Computed values

SevenNet-l3i5 (machine-learned potential) run on Mo2RhCo (P4/mmm) finished: bulk modulus = 255 GPa
PET-OMat-S (machine-learned potential) run on Mg2Pb2Se3Sn2Te3 (Pc), 2:2 superlattice finished: bulk modulus = 37 GPa
PET-MAD-S 1.6+D3(BJ) (machine-learned potential) run on Ca2CdS4Zn (Pmm2) finished: bulk modulus = 54 GPa
EAM (force field) run on Ni3Pt3Ti4 (Amm2), 1:1 superlattice finished: bulk modulus = 158 GPa
EAM (force field) run on Ag4Au2NiPt (Pc), 2:2 superlattice finished: bulk modulus = 128 GPa
MACE-MPA-0 (machine-learned potential) run on LaCl2I (P21/m) finished: bulk modulus = 27 GPa
PET-OMAD-S (machine-learned potential) run on CuHf2Pd (P2_1/m), 2:2 superlattice finished: bulk modulus = 134 GPa
PET-OMAD-S (machine-learned potential) run on CPt3Sr (P4mm) finished: bulk modulus = 166 GPa
r2SCAN+D3(BJ) run on HNbSSe (R3m), 2:2 superlattice finished: bulk modulus = 57 GPa
PET-OMat-S (machine-learned potential) run on Ca4Zn2Al (R-3m) finished: bulk modulus = 25 GPa
MACE-MPA-0+D3(BJ) (machine-learned potential) run on ClH2I3LuY (P3m1), 1:1 superlattice finished: bulk modulus = 30 GPa
PET-MAD-S 1.6 (machine-learned potential) run on Ba2Ge4InPt2Sn (P4mm), 1:1 superlattice finished: bulk modulus = 75 GPa